Computed values

| Compound | Symmetry | measured | Method | Remark | Calculated band gap with spin-orbit coupling [eV] |
|---|---|---|---|---|---|
| RhNb14Ta | Cmmm, No. 65 | - | r²SCAN | - | 0.00 |
| V3IrPt2 | Imma | - | r²SCAN | - | 0.00 |
| Cu2Ni2Ca3Sb4 | P-3m1, No. 164 | - | HSE | - | 0.00 |
| Ta3Si | P42/n, No. 86 | Ta3Si (A15, Pm-3n): band gap = 0 eV (a metal, no gap) | r²SCAN | - | 0.00 |
| LaPt4Bi | F-43m | - | r²SCAN | - | 0.00 |
| Sn3InIr2Sr2 | Cm, No. 8 | - | r²SCAN | - | 0.00 |
| Mo2W4VNb | P-4m2, No. 115 | - | r²SCAN | - | 0.00 |
| Ti2RuPt5 | Pbam | - | r²SCAN | - | 0.00 |
| Mn3Ir | P21/m | Mn3Ir (L12 (AuCu3 type), Pm-3m): band gap = 0 eV (metallic, no gap) | r²SCAN | - | 0.00 |
| SnIrAs | P21/c, No. 14 | - | HSE | - | 0.00 |
| SmTl3 | Pm-3m | - | r²SCAN | 4f levels left out | 0.00 |
| Hf3ScCa4As8 | R-3m, No. 166 | - | r²SCAN | - | 0.00 |